crystal & case & method & remark & ¹⁷O quadrupolar coupling constant C_Q [MHz] & EFG asymmetry parameter η \\
\hline
amorphous InGaZnO4 of low density (4.75 g/cm³) & O atom (of a hydroxyl; neighbours Zn at 2.11 Å (which has 3 O), In at 2.16 Å (5 O), Ga at 2.28 Å (5 O); H at 0.965 Å; 0.97 Å from the defect) at interstitial H (charge -1; as a hydroxyl; nearest metals Zn at 2.6 Å, In at 2.7 Å, Ga at 2.7 Å, Zn at 2.8 Å and Ga at 2.9 Å) & r²SCAN & such values missed their lab check; a learned potential made the glass; metals trap two of the electrons, and in HSE06 such forms are almost never as stable as charge +1; includes a lasting rearrangement of the glass & -6.74 & 0.65 \\